First-principles data

MgCu2SiS4 (#31) | r2SCAN | magnetic moment per atom: 0.00 μB per atom
Tl3Pd5 (#15) | r2SCAN | ΔE_f: -0.26 eV per atom
Tl2MoO4 (thallium molybdate) (#5) | perturbation theory for the dielectric response (r2SCAN) | optical dielectric constant entering the Fröhlich polaron model: 4.50
Cd2Pb2SrS3F4 (#5) | G0W0 with spin-orbit coupling | theoretical VBM–CBM gap: 3.31 eV
AlTaO4 (P42/n) | HSE06 | theoretical E_g (direct): 5.35 eV
orthorhombic bismuth tantalate, (010)-oriented surface | r2SCAN | γ_surf: 0.73 J/m²
Sn3Al2Zn3As8 (#217) | r2SCAN+rVV10 | ΔE_f: -0.30 eV per atom
InPt8Ti7Si8 (#216) | r2SCAN | mass per unit volume: 9.03 g/cc | E_compound − E_competing phases: 58 meV/atom | energy of cohesion: 5.86 eV per atom | DOS(E_F): 0.49 per eV per atom
Sc2Re3Os (P63/mmc), (21-30) surface | r2SCAN | workfunction: 3.92 eV
ordered W0.5Mo0.5S2 (#6) | vdW-DF3-opt2 | exfoliation energy: 23.8 meV/Å^2
ZrRuTe2 (Pmna) | r2SCAN | mass per unit volume: 7.05 g/cc | E_compound − E_competing phases: 169 meV/atom | energy of cohesion: 4.76 eV per atom | DOS(E_F): 0.31 per eV per atom
CuPt2O3 (P2/m), (11-2) surface | PET-MAD, on structures that it relaxed and DFT didn't (remark: on (11−2), O next to Pt, H to O) | E_ads(dissociated H2O, adjacent fragments, MLIP//MLIP): -0.94 eV
In2CdGeAs4 (#121) | r2SCAN+rVV10 | ΔE_f: -0.24 eV per atom
NbScN (#129), (110)-oriented surface | r2SCAN | workfunction: 3.45 eV
Sc2ZrTaOs4 (P4/mmm) | r2SCAN | ΔE_f: -0.59 eV per atom
AlCaSi (#109) | r2SCAN | mass per unit volume: 2.40 g/cc | E_compound − E_competing phases: 13 meV/atom | energy of cohesion: 3.89 eV per atom | DOS(E_F): 0.35 per eV per atom
B2 PdBe (Pm-3m), (110) surface | r2SCAN | γ_surf: 1.79 J/m²
MgHfGe3O9 (R-3), neutral O vacancy | r2SCANh | change in total cell magnetization due to one vacancy: 0.00 μ_B
V2Li4O7 (#19) | r2SCAN | ΔE_f: -2.49 eV per atom
ThPd6LaSe4S4 (#10) | r2SCAN | ΔE_f: -1.06 eV per atom
Ga3Te2S (#63) | optB86b-vdW | volume: 27.9 A^3/atom
Sn2SbTe (#129) | r2SCAN+rVV10 | ΔE_f: -0.13 eV per atom
GaSrSbO (#186) | r2SCAN+rVV10 | volume: 23.3 A^3/atom
Ta2Y2O5N2 (#98) | r2SCAN | rigidity modulus: 99 GPa | E-modulus: 251 GPa